| Compound | Space group | System | Theory | Remark | Result |
|---|---|---|---|---|---|
| α-Al2O3 | R-3c | Ir on Al's site, charge +3, spin 3/2, about C3 symmetry, nucleus: O with 4 Al at 1.78 to 1.99 Å, 3.79 Å from the atom with the most spin, mean of 3 alike | DD-PBE0 on HSE06 geometries | - | isotropic ¹⁷O hyperfine constant A_iso -0.91 MHz; axial component of the ¹⁷O hyperfine tensor, (A∥ − A_iso)/2 -0.59 MHz; ¹⁷O C_Q 2.24 MHz; local spin population from Voronoi analysis 0.007 electrons |
| elemental silicon | - | complex formed by a Ge substitutional and an Au substitutional, charge 0, spin 3/2, about C3v symmetry, nucleus: Si with 4 Si at 2.35 to 2.36 Å, 5.91 Å from the atom with the most spin, mean of 3 alike | DD-PBE0 on HSE06 geometries | the ground state is unsure; the isotropic part lacks core polarization | isotropic HFCC of ²⁹Si -7.19 MHz; ²⁹Si anisotropic hyperfine parameter b (with A∥ = a + 2b) -1.54 MHz |
| V,N-codoped t-ZrO2 (P42/nmc) with 3.12% V on the cation sublattice and 1.56% N on the anion sublattice | - | zero external stress, random alloy modelled by one Zr31VO63N SQS | r2SCAN | not checked against measurements | calculated band gap (counting any defect levels) 3.04 eV |
| hafnium(III) nitride | Fm-3m, no. 225 | under (111)[11-2] shear, all other stress components relaxed | r2SCAN | past the first instability in r2SCAN | shear-induced dilatation at 49% shear strain 20.4 % |
| a-In–Ga–Zn–O with cation ratio In:Ga:Zn = 2:1:3 | - | H atom (neighbours In at 1.78 Å (which has 4 O), In at 2.36 Å (5 O); nearest O at 2.45 and 2.60 Å) at an O vacancy holding two H (charge +2; as one H on metal and a hydroxyl; the missing O was bonded to 3 In and 1 Zn; nearest metals In at 2.0 Å, Zn at 2.3 Å, In at 2.4 Å, In at 2.8 Å and Zn at 2.8 Å) | r2SCAN | such values missed their lab check, which had only other elements; a learned potential made the glass | ²H NMR quadrupolar coupling parameter C_Q 0.049 MHz; quadrupolar asymmetry 0.20 |
| gallium mononitride | - | complex formed by a N vacancy and Sc substituting for Ga, charge -1, spin 1, about Cs symmetry, nucleus: Ga with 4 N at 1.94 to 1.95 Å, 5.08 Å from the atom with the most spin | HSE06 | the ground state is unsure; the sign means little, as η is near 1 | C_Q(⁶⁹Ga) -1.90 MHz; η_EFG 0.95 |
| aqueous oxidation of the Si-Ge bond of Si(OH)2-Ge on an edge of a ten-atom cage cut from silicon and capped with H, as on a (100) face, with Si elsewhere (a cluster model of SiGe) by HO2⁻ | - | extra explicit H2O: 3, etchant: 1 mol/L, reaction type: multistep oxidation | PBE0-D3(BJ)/SMD//B3LYP-D4 | this method missed its lab check; the change with temperature is unreliable; ωB97M-V's barriers for Ge and SiGe are far above those from measured etch rates | log10 of the pseudo-first-order Eyring rate constant per bond in s⁻¹ at 80 °C and 1 mol/L etchant 5.4 |
| aluminium nitride | - | complex formed by a native N interstitial and Sc substituting for Al, ground-state structure at each charge state q | HSE06 | not checked against measurements | min eig(P_ij), elastic dipole tensor, q = +1, E_F − E_VBM = 0 (positive for expansion) 19.9 eV; second-largest principal value of the elastic dipole tensor P_ij at q = +1 with the Fermi level at the valence band edge (positive sign for expansion) 20.1 eV; largest principal value of the elastic dipole tensor in charge state +1 with the Fermi level at the VBM (positive for lattice expansion) 30.5 eV |